First-principles data

crystal	space group	system	functional	remark	result
N interstitial within a freestanding 2H-MoS₂ monolayer	-	-	DFT-HSE06	the same atoms are lower as another defect; such sites, shapes and spins missed their lab check	net magnetic moment from spin at q = +1 0.0 Bohr magnetons; shortest N–Mo bond length, charge state +1 1.98 Å; QB(N) at q = +1 -0.91 e; net magnetic moment from spin at q = 0 1 Bohr magnetons; shortest N–S bond length, charge state 0 1.58 Å; QB(N) at q = 0 -1.42 e
vapor-phase conversion of RhCl(PF₃) into RhH(CH₃)Cl(PF₃) via CH₄ oxidative addition	-	-	ωB97X-D3(BJ)	-	Hirshfeld charge on Rh in the product 0.30 e
gas-phase reaction NbF5(AsH3) → NbF5 + AsH3	-	-	PBE0-D3(BJ)	-	R(Nb-As_LG) in the reactant, LG = leaving group 2.928 Å; total Wiberg-Mayer bond order to the leaving ligand 0.32; inverse compliance constant of the breaking bond 42 N/m; Bader charge of the leaving ligand in the reactant 0.15 e; electronic bond dissociation energy without fragment relaxation 71 kJ mol⁻¹
interstitial O in amorphous InGaZnO4 (cooled at 270 K/ps)	-	at a site where it rests at charge 0 as a peroxide ion, with O bonded to Zn at 2.00 Å, In at 2.09 Å, and O bonded to In at 2.12 Å, Zn at 2.27 Å, Zn at 2.32 Å	DFT-r2SCAN	a learned potential made the glass; not checked against measurements, and a related check on crystals missed; the RPA puts such levels lower in energy; one site in one model; includes a lasting rearrangement of the glass	(0/2−) transition level below the conduction band 1.00 eV
fifth intermediate in the aqueous oxidation of the In-P bond of In(OH)2(H2O)-PH2 (a cluster model of InP) by H2O2	-	3 further explicit waters, etchant at 1 mol/L, multistep oxidation; at this point: with the bond whole and a new group other than water on the metal after the oxidant has split	ωB97M-V/SMD//B3LYP-D4	-	WBI(In–P_leaving) 0.58; IAO atomic charge at the In centre 1.44 e; net atomic charge of the leaving P from IAO population analysis 0.77 e
loss of one H atom from adsorbed CH₃N(C)CH₂CNCH₃ to the Co(0001) surface, leaving CH₃N(C)CH₂CNCH₂* and H*	-	-	harmonic transition-state theory on r2SCAN+rVV10//rev-vdW-DF2	the same calculation in rev-vdW-DF2 missed its lab check on barriers; its magnetic state may differ from rev-vdW-DF2's	200 °C forward rate constant, log10(k/s⁻¹) -0.1; 300 °C forward rate constant, log10(k/s⁻¹) 2.2; 400 °C forward rate constant, log10(k/s⁻¹) 3.7; log10 kb (s⁻¹ per site, unit coverages) at 300 °C 8.2
the gas-phase dissociative ionization e⁻ + WFCl4 → WCl4⁺ + F + 2 e⁻	-	-	PBE0-D3(BJ)//ωB97X-D3(BJ)	not checked against measurements	thermochemical threshold Eth(0 K) 12.32 eV
monoclinic HfO2	P21/c	Sc on Hf's site next to interstitial H, net spin 1 μB at charge +1 and 0 μB at charge 0	HISS	the host itself traps this carrier about as well; this method missed its lab check	(+/0) donor level above the valence band 0.86 eV; (+/0) donor level below the conduction band 5.72 eV
O(2×1)/Mo(110) with threefold-hollow adsorption at θ_O = 0.5	-	F atom (in F4Mo; bonded to Mo, and to Mo of the surface) of reacted MoF6 (split into F4Mo (on Mo and O) and 2 × F (on Mo)), coverage 0.89 per nm²	r2SCAN ΔSCF on r2SCAN+rVV10 geometries	not checked against measurements; other products may be lower	ΔEB(F 1s) relative to Mo-bonded F in MoF₆ gas with the surface's pre-adsorption work function added -3.96 eV; F 1s CLS in the initial-state approximation, relative to F bonded to Mo in gas-phase MoF₆, after addition of the adsorbate-free slab's work function -1.37 eV; screening term in ΔEB(F 1s) relative to Mo-bound F in MoF₆(g), with the adsorbate-free work function φ added to the Fermi-referenced EB -2.59 eV
H-passivated Si₀.₅Ge₀.₅(100)-2×1 surface with one H atom per dimer atom	-	band of the symmetric N-C stretch of CH3 bonded to N (mixed with the rock of CH3 bonded to N; 3 modes per cell) at the reacting site after the step Si-H* + Hf(NMe2)4 → Si-Hf(NMe2)3* + HNMe2, 1.2 nm² cell	r2SCAN+rVV10	not checked against measurements; this method's intensities are noisy on Si and Ge, and weak ones by twofold or more; one random arrangement of the alloy; the product may have lower forms	out-of-plane IR intensity per cell 14 km/mol
gas-phase dissociation TaEtCl4⁻ → TaEtCl3⁻ + Cl	-	-	ωB97M-V//ωB97X-D3(BJ)	not checked against measurements; a ground state's spin is unsure	ΔE of dissociation at 0 K 4.62 eV
CH₃Cl on Al-terminated gamma-TiAl(110)	-	-	rev-vdW-DF2	-	adsorption zero-point energy difference, adsorbed minus free state 0.02 eV; q_Bader(ads) -0.06 e; ΔΦ upon adsorption (1 adsorbate per 1.37 nm²) -0.39 eV; highest-frequency harmonic mode of the adsorbate 3087 cm-1
silver	Fm3̄m	freestanding (110) thin film (t = 3.05 nm), 21 atomic layers, 300 K, current along [001]	DFT-r2SCAN	not checked against measurements	ballistic conductance normalised to width 30.0 G₀/nm; specific ballistic conductance Gb/A 0.763 ×10¹⁵ S/m²; (G_bal/A)/(G_bal/A)_bulk 0.891; bulk-normalized conductivity (CRTA, same τ as bulk) 0.773
bare RuAl(110)	-	surface Al atom (bonded to 6 Ru and 3 Al, and to Cl of the adsorbate; level with the adsorbate-free surface's top heavy atom; one of 2 alike) beside reacted GaCl3 (split into ClGa (on Ru) and 2 × Cl (on Al and Ru)), coverage 1.00 per nm²	RPBE ΔSCF on r2SCAN+rVV10 geometries	its lab check passed, but had no case like this; other products may be lower	Al 2p3/2 chemical shift referenced to the substrate's own Al 2p3/2 line 0.63 eV
pristine Ru(0001)	-	C atom (in C5H5; bonded to H and 2 C, and to Ru of the surface; one of 4 alike) of the adsorbed product of the step RuCp2 → Ru(C5H5)* + C5H5*, coverage 0.99 per nm²	r2SCAN ΔSCF on r2SCAN+rVV10 geometries	its lab check passed, but had no case like this; the product may have lower forms	C 1s core-level binding energy (CLBE, Fermi-level reference, aligned to one measured peak) 284.00 eV
the gas-phase reaction Hf(CH3)2Cp2 + SiH(NH2)3 → HfH(CH3)Cp2 + Si(CH3)(NH2)3	-	second reactant: a molecular model of a hydride on nitride; surface modeled: silicon nitride	ωB97M-V//ωB97X-D3(BJ)	-	Eckart tunnelling correction κ for the highest-energy TS at 100 °C 1; Eckart tunnelling correction κ for the highest-energy TS at 200 °C 1; Eckart tunnelling correction κ for the highest-energy TS at 300 °C 1; Eckart tunnelling correction κ for the highest-energy TS at 400 °C 1
free-standing rutile (P42/mnm) GeO₂(110) slab with 4 cation layers	-	2×1 cell, with 2 H2O taken up on each face per 36 Å² cell	r2SCAN+rVV10	not checked against measurements	expansion (+) or contraction (−) of the 1–2 cation layer spacing relative to bulk (numbering starts at the outermost layer, both faces averaged) 0.0 %; expansion (+) or contraction (−) of the 2–3 cation layer spacing relative to bulk (numbering starts at the outermost layer, both faces averaged) -0.1 %
SiH₂OH* → SiH₂* + OH* on the Si-terminated (101̄1) surface of hexagonal MoSi₂	-	-	harmonic transition-state theory on RPBE//rev-vdW-DF2	-	log10 kb (s⁻¹ per site, unit coverages) at 300 °C 11.0
Fe on Ga's site near the interface of amorphous Al2O3 on amorphous InGaZnO4	-	2.3 Å into the amorphous InGaZnO4 from interface 1	DFT-HSE06	one site in one model; shallow levels aren't counted	energetically favored charge state with the Fermi level at the top of the valence band of amorphous InGaZnO₄ 2 e; q at EF = E_CBM of amorphous InGaZnO₄ 0.00 e
α-cristobalite SiO₂(101) with a single-silanol density of 4.9 nm⁻²	-	band of the torsion of OH bonded to Si (2 modes per cell) at the reacting site before the step Hf-O-H* + HfCl4 → Hf-O-HfCl3* + HCl (earlier: HfCl4 binds at O-H and loses Cl as HCl, then H2O replaces the grafted group's Cl with OH, releasing HCl (three times)), 1.6 nm² cell	rev-vdW-DF2	such values missed their lab check in r2SCAN+rVV10	ω_harm (intensity-weighted mean) 807 cm-1
perovskite GdScO3	-	(001) film at +1% biaxial strain, space group P21/m	r2SCAN+rVV10	not checked against measurements	mean bond distance around Gd 2.361 Å; min. Gd bond length 2.250 Å; effective number of neighbours coordinating gadolinium 5.9; greatest distance of any Gd atom from its ideal site 0.37 Å; mean bond distance around Sc 2.102 Å; min. Sc bond length 2.068 Å
gas-phase reaction [ZnMe(OiPr)]2 → 2 ZnMe(OiPr)	-	-	PBE0-D3(BJ)	not checked against measurements	enthalpy change of dissociation at 298 K 149.0 kJ mol⁻¹; ΔrS(298 K, 1 bar) 184 J/(mol K)
the reaction NH3* + I* → NH2* + HI* on Ni-terminated δ-Ni2Si(100) (axes b < a < c)	-	-	harmonic transition-state theory on RPBE//rev-vdW-DF2	-	lg(kf/s⁻¹) at 200 °C, site-normalised, unit coverages -8.3; lg(kf/s⁻¹) at 300 °C, site-normalised, unit coverages -4.8; lg(kf/s⁻¹) at 400 °C, site-normalised, unit coverages -2.3; log10 kb (s⁻¹ per site, unit coverages) at 300 °C 9.2
hydroxylated m-ZrO₂(1̄11), bridging OH coverage 4.5 nm⁻²	-	bis(ethylbenzene)molybdenum adsorbed, 1.33 nm² cell	rev-vdW-DF2//r2SCAN+rVV10	not checked against measurements	energy change on adsorption of the intact molecule (negative if bound) -0.91 eV
oxygen vacancy in amorphous indium–gallium–zinc oxide (In:Ga:Zn atomic ratio 4:2:3)	-	-	DFT-HSE06	a learned potential made the glass; probably too shallow; leaves out levels buried in the valence band; some of its traps are shallow in r2SCAN, and may ionise in a larger cell	site-to-site spread (SD) of the occupied defect Kohn-Sham eigenvalue, charge state 0 0.39 eV
Σ5 (210)[001] symmetric tilt grain boundary in C11b WSi2	-	-	DFT-r2SCAN	-	r_max of interstitial sites (site centre to nearest nucleus) 2.08 Å
NH₃* → NH₂* + H* on Ir(111) precovered with 7.8 F/nm²	-	1.03 nm² cell	optB88-vdW//rev-vdW-DF2	the same calculation in rev-vdW-DF2 missed its lab check on clean surfaces' barriers; any barrier to entering the layer is left out	transition-state level on the energy profile, with the gas-phase reactant as zero -0.57 eV
free pair of neutral copper and strontium atoms	-	lowest electronic state found, relative to the separate atoms	scalar-relativistic PBE0	not checked against measurements	pair interaction energy at an interatomic distance of 2 Å 1.053 eV; pair interaction energy at an interatomic distance of 2.2 Å -0.183 eV; pair interaction energy at an interatomic distance of 2.4 Å -0.840 eV
gaseous AlH(NHtBu)	-	name: (tert-butylamido)hydridoaluminium	ωB97X-D3(BJ)	-	energy of zero-point vibrations 3.944 eV
α-gallium oxide	-	point defect Mg_Ga	r2SCAN with HSE06 band edges + a polaron self-interaction correction	a charge may not be stable; this method missed its lab check on levels	0–0 transition energy for electron capture starting from charge state 0 3.62 eV; E_rel (e⁻ capture at q = 0) 1.18 eV; average phonon energy for electron capture in charge state 0 55 meV; HR factor S, lower limit (e⁻ capture, charge state 0) 21.5; classical activation energy for non-radiative electron capture by a centre of charge 0 1.25 eV; luminescence band width at 300 K for capture of an electron by the defect with charge 0 0.68 eV
breaking of the Si-O bond in a cluster model of SiO₂, Si(OSiH₃)₂Cl-OSiH₃, on reaction with HF₂⁻ in the aqueous phase	-	3 further explicit waters, etchant at 1 mol/L, associative path	ωB97M-V/SMD//B3LYP-D4	this method missed its lab check	reactant-complex free energy at 25 °C, referenced to the free reactants 34.1 kJ mol⁻¹; Gibbs free energy of the first transition state (Si-F bond formation) relative to the separated reactants at 25 °C 38.3 kJ mol⁻¹; free energy of intermediate 1 (adduct) at 25 °C with respect to the separated reactants 14.9 kJ mol⁻¹; G_rel of intermediate 2 (adduct, 25 °C, reference: reactants at infinite separation) 32.7 kJ mol⁻¹; ΔG(TS3, Si–O cleavage) vs. separated reactants at 25 °C 44.5 kJ mol⁻¹; relative free energy of the product complex (PC) at 25 °C, with the sum of the isolated reactants set to zero -9.8 kJ mol⁻¹
bare Cu(111) surface	-	reaction MoO2Cl2 → MoO2Cl* + Cl* at a full inhibitor layer of acetylacetone (enol) (bound by Hacac → C5H7O2* + ½ H2; 2.7 per nm²), less one molecule per cell,, 1.48 nm² cell	rev-vdW-DF2//r2SCAN+rVV10	not checked against measurements; from a constrained structure, not a true saddle; the inhibitors move aside, over an unknown barrier	transition-state level, with the zero of energy at the separated reactants -1.40 eV; ΔE‡ shift of the TS level by the inhibitor (inhibited − uninhibited, best site on each) -0.64 eV